zinc-blende ZnS, -1.5% uniaxial strain along [001]
functional: DFT-LDA
average electron effective mass: 0.17 m₀
measured: unstrained ZnS (cubic, F-43m): electron mass = 0.34 m_e

MoSeTe (space group R3m)
functional: PBE+D3(BJ)
average electron effective mass: 0.49 m₀

ZnInGaSe4 (space group I-4)
functional: GGA-PBEsol
average electron effective mass: 0.11 m₀

BeMgZnTe3 (space group P3m1)
functional: GGA-PBEsol
average electron effective mass: 0.14 m₀

zinc(II) selenide
functional: GGA-PBEsol
average electron effective mass: 0.09 m₀
measured: electron mass = 0.17 m_e (zincblende, 300 K, density-of-states)

calcium fluoride (space group Fm-3m)
functional: PBE+D3
average electron effective mass: 0.55 m₀

SnSiO4 (space group I41/amd)
functional: GLLB-SC
average electron effective mass: 0.33 m₀

cubic potassium bismuthide, at 0.5 GPa
functional: r²SCAN
average electron effective mass: 0.11 m₀

GaAlSb2 (space group P-4m2)
functional: GGA-PBEsol
average electron effective mass: 0.11 m₀

3C-SiC (space group F-43m), -1.2% uniaxial strain along [110]
functional: GGA-PBEsol
average electron effective mass: 0.29 m₀
measured: unstrained SiC (3C, F-43m): electron mass = 0.32 m_e (conductivity)

Na2In2SeS3 (space group Cm)
functional: DFT-LDA
remark: doubtful
average electron effective mass: 0.37 m₀

ScInN2 (space group P-4m2)
functional: GGA-PBE
average electron effective mass: 0.28 m₀

CaCN2 (space group R-3m), +1.6% biaxial strain in the (0001) plane, other dimensions held
functional: r²SCAN
average electron effective mass: 0.60 m₀

defect chalcopyrite zinc gallium selenide
functional: GGA-PBE
average electron effective mass: 0.13 m₀

BeAl2C2 (space group P-3m1)
functional: GGA-PBEsol
average electron effective mass: 0.38 m₀

sodium selenide (space group Fm-3m), on the lattice of Na2S
functional: GGA-PBE
average electron effective mass: 0.23 m₀

KYS2 (space group R-3m)
functional: r²SCAN
average electron effective mass: 0.57 m₀

scheelite-type calcium molybdate (space group I41/a)
functional: GLLB-SC
average electron effective mass: 3.84 m₀

wurtzite cadmium selenide, -1% biaxial strain in the (0001) plane
functional: r2SCAN+rVV10
average electron effective mass: 0.10 m₀
measured: unstrained CdSe (P63mc): electron mass = 0.13 m_e (mean value)

InAlN2 (space group R3m), +3% biaxial strain in the (0001) plane
functional: r2SCAN+rVV10
average electron effective mass: 0.14 m₀

TiSiC2 (space group P-4m2), +1% biaxial strain in the (110) plane
functional: GGA-PBE
average electron effective mass: 0.50 m₀

YScN2 (space group P3m1)
functional: DFT-LDA
average electron effective mass: 0.68 m₀

rock-salt cesium fluoride, -3% biaxial strain in the (001) plane, other dimensions held
functional: r²SCAN
average electron effective mass: 0.57 m₀

Mg2TiSnO6 (space group R3)
functional: GGA-PBE
average electron effective mass: 0.80 m₀